Calculated properties

gas-phase reaction TaF4(NEt2) → TaF3(NEt2) + F by CCSD(T)//PBE0-D3(BJ) -> bond dissociation enthalpy, ΔH_298 591.4 kJ mol⁻¹
the reaction Ru(C2H5)* + H* → Ru* + C2H6* on Ru(10-15) by optB88-vdW//rev-vdW-DF2 (remark: the same calculation in rev-vdW-DF2 missed its lab check) -> reaction barrier referenced to the separately adsorbed reactants 1.13 eV
Ca and Sn co-doped wurtzite GaN (12.5% and 12.5% of cation sites, respectively), stress-free, Ga36Ca6Sn6N48 SQS supercell, one configuration, monodomain by r2SCAN+rVV10 -> clamped-ion piezoelectric stress constant e33 -0.73 C/m², piezoelectric tensor component e33, internal-displacement contribution 1.83 C/m², clamped-ion elastic constant C33 386 GPa
non-crystalline In–Ga–Zn oxide with [In]:[Ga]:[Zn] = 4:1:1, O atom (neighbours Ga at 1.84 Å (which has 4 O), In at 2.08 Å (5 O), In at 2.14 Å (5 O), Zn at 2.32 Å (5 O); 2.85 Å from the defect) at an O vacancy holding two H (charge 0; as two H on metals; the missing O was bonded to 2 In, 1 Ga and 1 Zn; nearest metals Ga at 2.0 Å, In at 2.4 Å, Zn at 2.4 Å, In at 2.5 Å and In at 3.2 Å) by LAK on r2SCAN geometries (remark: such values missed their lab check; a learned potential made the glass) -> ¹⁷O quadrupolar coupling constant C_Q -3.34 MHz, EFG asymmetry parameter η 0.49